Simulation summary

| compound | system | functional | remark | result |
|---|---|---|---|---|
| clean (100)-oriented TiN surface | surface N atom (bonded to 5 Ti, and to Hf of the adsorbate; level with the adsorbate-free surface's top heavy atom) beside the adsorbed product of the step HfCl3* → HfCl2* + Cl* (earlier: HfCl4 dissociates at its bond to Cl), coverage 0.86 per nm² | r2SCAN ΔSCF on r2SCAN+rVV10 geometries | its lab check passed, but had no case like this; the product may have lower forms | N 1s XPS peak position on a Fermi-referenced binding-energy scale calibrated with one measured line 397.40 eV; XPS chemical shift of N 1s from the substrate component 0.18 eV; initial-state contribution to the substrate-referenced nitrogen 1s binding-energy shift 0.03 eV; relaxation contribution to the N 1s chemical shift with respect to the substrate peak 0.15 eV |
| AlN (10-10) face with all top aluminum sites singly occupied by NH2 and all top nitrogen sites singly occupied by hydrogen | N atom (in AlClH2N; bonded to 2 H and Al; accepting 2 H bonds from N, donating an H bond to N) of the adsorbed product of the step N-AlMeCl* + NH3 → N-AlCl(NH2)* + CH4 (earlier: AlMe2Cl monomer binds at N-H and loses Me as CH4), coverage 1.08 per nm² | HSE06 ΔSCF on r2SCAN+rVV10 geometries | its lab check passed, but had no case like this; the product may have lower forms | N 1s XPS peak position on a binding-energy scale zeroed at the adsorbate-free surface's vacuum level and calibrated with one measured line 401.87 eV; XPS chemical shift of N 1s from the substrate component 0.93 eV |
| hydroxylated α-cristobalite SiO2(101) (single silanols, 4.9 OH/nm²) | N atom (in C6H18HfN3; bonded to 2 C and Hf; one of 2 alike) of the adsorbed product of the step O-Hf(NEtMe)3* + NH3 → O-Hf(NH2)(NEtMe)2* + HNEtMe (earlier: Hf(NEtMe)4 binds at O-H and loses NEtMe as HNEtMe), coverage 0.61 per nm² | PBEsol ΔSCF on r2SCAN+rVV10 geometries | its lab check passed, but had no case like this; the product may have lower forms | N 1s XPS peak position on a binding-energy scale zeroed at the adsorbate-free surface's vacuum level and calibrated with one measured line 403.03 eV |
| clean Ir(111) | N atom (bonded to 2 C and Ti, and to Ir of the surface; one of 3 alike) of intact adsorbed Ti(NMe2)4, coverage 0.98 per nm² | RPBE ΔSCF on r2SCAN+rVV10 geometries | its lab check passed, but had no case like this | N 1s XPS peak position on a Fermi-referenced binding-energy scale calibrated with one measured line 398.70 eV |
| β-Si3N4(0001) slab terminated by 6.0 NH2 and 6.0 NH per square nanometer of surface | surface N atom (bonded to 2 H and Si, and to Hf of the adsorbate; 0.1 Å above the adsorbate-free surface's top heavy atom; one of 3 alike) beside the adsorbed product of the step Hf-N-H* + Ti(NMe2)4 → Hf-N-Ti(NMe2)3* + HNMe2 (earlier: HfCl4 binds at N-H and loses Cl as HCl, then NH3 replaces the grafted group's Cl with NH2, releasing HCl (three times)), coverage 0.67 per nm² | HSE06 ΔSCF on r2SCAN+rVV10 geometries | its lab check passed, but had no case like this; the product may have lower forms | N 1s XPS peak position on a binding-energy scale zeroed at the adsorbate-free surface's vacuum level and calibrated with one measured line 402.23 eV; XPS chemical shift of N 1s from the substrate component 1.80 eV |
| Si(100)-2×1 surface saturated with H–Si–Si–OH dimers, all oriented the same way within a row | N atom (in C6H19N3Sn; bonded to 2 C and Sn; one of 2 alike) of reacted Sn(NMe2)4 (split into C6H19N3Sn (with H from the slab, on Si) and C2H6N (on Si)), coverage 0.85 per nm² | HSE06 ΔSCF on r2SCAN+rVV10 geometries | its lab check passed, but had no case like this; other products may be lower | N 1s XPS peak position on a binding-energy scale zeroed at the adsorbate-free surface's vacuum level and calibrated with one measured line 402.79 eV |
| (2×2)-O/Ru(0001) (0.25 ML, hcp hollow) | N atom (bonded to 3 C and Al) of intact adsorbed AlH3(NMe3), coverage 0.99 per nm² | PBEsol ΔSCF on r2SCAN+rVV10 geometries | its lab check passed, but had no case like this; at best metastable, as a reacted form is lower; the hole is probably overscreened in this small cell | N 1s XPS peak position on a Fermi-referenced binding-energy scale calibrated with one measured line 400.29 eV |
| monoclinic HfO2(010) between TiN(001) electrodes with 3.7 more O per nm² | N atom (bonded to 1 N at 1.32 Å and 3 Ti at 1.93 to 2.00 Å; 2.5 Å from the defect's centre; 0.3 Å into the electrode from the electrode's outer plane) at interstitial O (2.3 Å into the electrode from the electrode's outer plane) in a stack | PBEsol ΔSCF on r2SCAN geometries | atoms' shifts narrowly missed their lab check; one small model of the interface; includes a wider rearrangement of the stack; atoms move off their sites | Fermi-level-referenced N 1s binding energy (calibrated with one measured line) 397.86 eV; N 1s core-electron binding energy (CEBE) minus its mean inside the electrode without the defect 0.49 eV; ΔE_init(N 1s) relative to the mean binding energy inside the electrode of the defect-free cell 0.17 eV; core-hole relaxation part of the N 1s chemical shift with respect to the average line inside the electrode in the pristine structure 0.32 eV |
| gaseous nitrogen (N2) | N atom (bonded to N; one of 2 alike), isolated molecule | HSE06 ΔSCF on r2SCAN+rVV10 geometries | - | binding energy Eb of the nitrogen 1s level with respect to the vacuum level on a scale anchored to one measured peak 409.95 eV; ΔBE(N 1s) vs. gas-phase NH3 (reference N bonded to 3 H) 4.43 eV |
| hydroxylated (-111) surface of monoclinic HfO2 with 2.3 terminal and 2.3 bridging OH groups per nm² | N atom (bonded to 2 C and Zr; accepting an H bond from O; one of 2 alike) of intact adsorbed ZrCp(NMe2)3, coverage 0.76 per nm² | r2SCAN ΔSCF on r2SCAN+rVV10 geometries | its lab check passed, but had no case like this | N 1s XPS peak position on a binding-energy scale zeroed at the adsorbate-free surface's vacuum level and calibrated with one measured line 403.11 eV |
| sandwich of non-crystalline ZrO2 between TiN(001) slabs (oxygen content raised by 5.2 atoms per nm²) | N atom (bonded to 5 Ti at 2.07 to 2.25 Å; in the electrode's outer plane) in a stack | LAK ΔSCF on r2SCAN geometries | atoms' shifts narrowly missed their lab check; one small model of the interface | Fermi-level-referenced N 1s binding energy (calibrated with one measured line) 396.31 eV; N 1s binding energy shift relative to the average peak position in the electrode interior -0.91 eV |
| clean Mo(110) | N atom (in H3N2; bonded to H and N, and to 2 Mo of the surface) of the adsorbed product of the step N2H4 → NHNH2* + H* (N2H4 dissociates at a bond to H), coverage 0.89 per nm² | RPBE ΔSCF on r2SCAN+rVV10 geometries | the product may have lower forms | N 1s XPS peak position on a Fermi-referenced binding-energy scale calibrated with one measured line 399.27 eV |